Calculated properties

Task: estimate the r2SCAN+U result for tetragonal Sr₂TiMoO₆ [I4/m, #87].
Answer: largest atomic moment 1.02 μB, magnetisation 0.00 T and lead of parallel spins over the best other order -65.3 meV per magnetic atom